According to HSE06 hybrid DFT, the As vacancy in zinc blende AlAs (space group F-43m, no. 216) (net spin 1 μB at charge 0 and 0 μB at charge -1) (remark: one charge is never the lowest (negative U); such values missed their lab check) has a PL FWHM (0 K, electron capture, initial charge 0) of 0.23 eV and a FWHM at 0 K of the luminescence from hole capture by a centre of charge -1 of 0.21 eV.
According to HSE06 hybrid DFT, a defect pair of B substituting for C and the Si vacancy in 4H-SiC (on the hexagonal site of Si and the quasi-cubic site of C, net spin 0 μB at charge +3 and 1 μB at charge +2) (remark: it has rearranged away from the named sites; the spin is unsure; may be a broken-symmetry spin state; one charge is never the lowest (negative U); such values missed their lab check) has a PL FWHM (0 K, electron capture, initial charge +3) of 0.33 eV.
According to r2SCAN meta-GGA, a defect pair of the O vacancy and an interstitial H atom in HfZrO$_{4}$ (space group Pc, no. 7) (on the O site with 1 Hf + 2 Zr neighbours at a mean 2.11 Å, net spin 1 μB at charge -2 and 0 μB at charge -3) (remark: one charge would lose its carrier to a band; the host also self-traps holes; such values missed their lab check) has a FWHM at 0 K of the luminescence from hole capture by a centre of charge -3 of 0.44 eV.
According to HISS, Au substituting for Ga in CuAu-type InGaAs$_{2}$ (net spin 0 μB at charge 0 and 1 μB at charge -1) (remark: the spin is unsure; such values missed their lab check) has a PL FWHM (0 K, electron capture, initial charge 0) of 0.09 eV and a FWHM at 0 K of the luminescence from hole capture by a centre of charge -1 of 0.09 eV.